formula; system; method; remark; result
Ti at the Ru(0001)/Ta-terminated WC-type TaN(0001) coincidence interface; one solute atom per 1.01 nm², matched at 16:13 surface cells, rotated by 13.9°, TaN strained by 2.2% and 2.2%; r2SCAN meta-GGA; "not checked against measurements; an idealized interface, with no sites tried inside the TaN"; segregation energy from a substitutional site in bulk Ru (negative if bound) (most stable site) -0.21 eV
Ti at the (20-21)[1-210] symmetric tilt grain boundary of hcp Ru; one solute atom per 0.72 nm²; r2SCAN meta-GGA; this method missed its lab check; segregation energy from a substitutional site in bulk Ru (negative if bound) (most stable site) -0.49 eV
Co at the coincidence interface of Ru(0001) with O-terminated α-quartz SiO2(0001); substituting on the most compressed Ru site, one solute atom per 0.82 nm², matched at 13:4 surface cells, rotated by 13.9°, SiO2 strained by -0.9% and -0.9%; r2SCAN meta-GGA; "not checked against measurements; an idealized interface, with no sites tried inside the SiO2"; segregation energy from a substitutional site in bulk Ru (negative if bound) -0.38 eV
Cu at the Ru(0001)/TiN(111) coincidence interface with N-terminated TiN; one solute atom per 1.01 nm², matched at 16:13 surface cells, rotated by 13.9°, TiN strained by 0.3% and 0.3%; RPBE; "not checked against measurements; an idealized interface, with no sites tried inside the TiN"; segregation energy from a substitutional site in bulk Ru (negative if bound) (most stable site) -0.75 eV